Simulation summary

* LiMn11Ge11O33(CO3) [P1]: HSE06 ρ 4.64 g/cc, formation energy ΔE_cp relative to the most competing phases 28 meV atom⁻¹
* HfW8Al [C2/m]: r2SCAN ρ 17.18 g/cc, formation energy ΔE_cp relative to the most competing phases 123 meV atom⁻¹, energy of cohesion 7.35 eV atom⁻¹, density of states at the Fermi energy 0.51 per eV per atom
* ZnMn2O3 [C2/m]: r2SCAN ρ 5.92 g/cc, formation energy ΔE_cp relative to the most competing phases 72 meV atom⁻¹, energy of cohesion 4.49 eV atom⁻¹
* KNa3Ni8Co4O16 [Cmmm]: r2SCAN+U+rVV10 ρ 5.96 g/cc, formation energy ΔE_cp relative to the most competing phases 43 meV atom⁻¹
* TaW6Ir [P4/nmm]: r2SCAN ρ 19.10 g/cc, formation energy ΔE_cp relative to the most competing phases 65 meV atom⁻¹, energy of cohesion 7.96 eV atom⁻¹, density of states at the Fermi energy 0.55 per eV per atom
* Ac2PtSn6 [Cmmm]: r2SCAN ρ 8.53 g/cc, formation energy ΔE_cp relative to the most competing phases 30 meV atom⁻¹, energy of cohesion 4.20 eV atom⁻¹, density of states at the Fermi energy 0.35 per eV per atom
* Ti2TaRe2Au2 [I4/mmm]: r2SCAN ρ 15.41 g/cc, energy of cohesion 6.12 eV atom⁻¹, density of states at the Fermi energy 0.26 per eV per atom
* Rb3LuF6 [C2/c], nonmagnetic calculation: r2SCAN+rVV10 ρ 4.81 g/cc, energy of cohesion 4.83 eV atom⁻¹
* KTi5O4Te2 [P4/mmm]: PBEsol ρ 4.93 g/cc, formation energy ΔE_cp relative to the most competing phases 34 meV atom⁻¹, density of states at the Fermi energy 0.53 per eV per atom
* Na3Li(C2O4)2 [P1]: r2SCAN ρ 2.34 g/cc, formation energy ΔE_cp relative to the most competing phases 43 meV atom⁻¹, energy of cohesion 5.28 eV atom⁻¹
* Tutton's salt K2Zn(SO4)2·6H2O: r2SCAN ρ 2.28 g/cc, formation energy ΔE_cp relative to the most competing phases -8 meV atom⁻¹, energy of cohesion 3.87 eV atom⁻¹ [expt.: density 2.2458 g/cm³ (293 K)]
* Ba4Bi2O [I4mm]: r2SCAN+rVV10 ρ 6.28 g/cc, formation energy ΔE_cp relative to the most competing phases -60 meV atom⁻¹, energy of cohesion 4.12 eV atom⁻¹
* LaNi3Ge3 [P4/nmm]: r2SCAN ρ 7.96 g/cc, formation energy ΔE_cp relative to the most competing phases 57 meV atom⁻¹, energy of cohesion 4.74 eV atom⁻¹, density of states at the Fermi energy 0.56 per eV per atom
* V2W2MoO14 [Pmmn]: r2SCAN+rVV10 ρ 5.21 g/cc, formation energy ΔE_cp relative to the most competing phases 32 meV atom⁻¹, energy of cohesion 6.13 eV atom⁻¹
* TiO(TeO3) [Pnma]: r2SCAN+D4 ρ 4.74 g/cc, formation energy ΔE_cp relative to the most competing phases 45 meV atom⁻¹
* LaYMgTeSe3 [Pnma]: r2SCAN ρ 4.85 g/cc, formation energy ΔE_cp relative to the most competing phases 48 meV atom⁻¹, energy of cohesion 4.69 eV atom⁻¹
* NaAlTe2 [Fdd2]: r2SCAN+rVV10 ρ 4.03 g/cc, energy of cohesion 3.28 eV atom⁻¹
* Mg29Ga2Te32 [P-42m]: r2SCAN+rVV10 ρ 3.89 g/cc, formation energy ΔE_cp relative to the most competing phases 27 meV atom⁻¹
* Ba3SrGe2 [P21/m]: r2SCAN ρ 4.73 g/cc, formation energy ΔE_cp relative to the most competing phases 0 meV atom⁻¹, energy of cohesion 3.26 eV atom⁻¹
* Pt4Zn11Al [P4/mmm]: r2SCAN ρ 11.35 g/cc, formation energy ΔE_cp relative to the most competing phases 16 meV atom⁻¹, energy of cohesion 3.13 eV atom⁻¹, density of states at the Fermi energy 0.19 per eV per atom
* Ti7Si3N9 [P3m1]: r2SCAN ρ 4.55 g/cc, formation energy ΔE_cp relative to the most competing phases 87 meV atom⁻¹, energy of cohesion 6.31 eV atom⁻¹, density of states at the Fermi energy 0.33 per eV per atom
* RbBa23Co7O36(NO4) [Pm]: r2SCAN+U ρ 5.82 g/cc, formation energy ΔE_cp relative to the most competing phases 15 meV atom⁻¹
* LaYO2(O2) [Cm]: r2SCAN ρ 5.71 g/cc, formation energy ΔE_cp relative to the most competing phases 28 meV atom⁻¹, energy of cohesion 6.39 eV atom⁻¹
* Ni5GeB2 [I4/mcm]: r2SCAN ρ 8.29 g/cc, formation energy ΔE_cp relative to the most competing phases 50 meV atom⁻¹, energy of cohesion 5.19 eV atom⁻¹, density of states at the Fermi energy 0.47 per eV per atom